Computed values

monoclinic ZrO2 (space group #14), O_i–Hf_Zr, charge +1, spin 1/2, about C1 symmetry, nucleus: Zr with 7 O at 2.07 to 2.27 Å, 3.23 Å from the atom with the most spin / PBEsol on HSE06 geometries (remark: this charge is never the stable one; the isotropic part is numerically unsure by about 3 MHz; the isotropic part lacks core polarization) / ⁹¹Zr isotropic hyperfine coupling constant 3.31 MHz